hybrid DFT (HSE06) predicts that a random alloy of SrGa0.4Al3.6O7 [C2/c] has a calculated E<sub>gap</sub> with SO coupling of 5.40 eV and a calculated bowing parameter b of the energy gap of 0.31 eV. DFT (r2SCAN) predicts that the (001) surface of Ga2SiSe [I-42d] (ending in half a plane of Ga over SiSe, from the bulk band edges) has an electron affinity of 3.62 eV.